{"formula": "Mg3Ni2Sn3", "sg": "Cmcm", "xc": "r²SCAN", "450 nm reflectance [%]": 57, "550 nm reflectance [%]": 55, "633 nm reflectance [%]": 54, "650 nm reflectance [%]": 55}